* Li2RhAlO4 [P-3m1]: AM05 (remark: doubtful) hole mass (harmonic mean over directions) 5.234 m_e